Q: What does r2SCAN+D3(BJ) give for Ca4Ag4Te4ICl3 (space group Cm)?
A: The mean I–neighbor distance (3 nearest neighbors) is 3.148 Å and the mean Cl–neighbor distance (3 nearest neighbors) is 2.809 Å.

Task: estimate the r2SCAN+D3(BJ) result for Ca4Ag4Te4I3Cl (space group Cm).
Answer: mean I–neighbor distance (3 nearest neighbors) 3.141 Å and mean Cl–neighbor distance (3 nearest neighbors) 2.808 Å